Calculated properties

Formula; Symmetry; System; Functional; Remark; Result
CsKCd2Sb2; P-3m1; Ag(Cd) defect, 1 out of 8; AM05; doubtful; "total spin magnetic moment of the cell 0.334 μB; maximum local spin moment 0.031 μB"
B6P2AsSb3; P3m1; v(B) (q = 0) defect (next to 3 As and 1 Sb), simulation box of 48 atoms; HISS; -; "calculated largest gap near E_F 0.222 eV; calculated energy separation between the highest filled and lowest empty states 0.000 eV"
HfNbN2; P-6m2; Nb(Hf) (q = 0) defect (site 1 of 2), 48-atom cell, μ_i = μ_i(pure element); HSE; doubtful: it includes the strain energy of another functional's geometry; formation energy 0.81 eV
HgCdSeTe; R3m; v(Te) (q = 0) defect, simulation box of 28 atoms; GGA-PBEsol; -; "calculated largest gap near E_F 0.417 eV; calculated energy separation between the highest filled and lowest empty states 0.417 eV"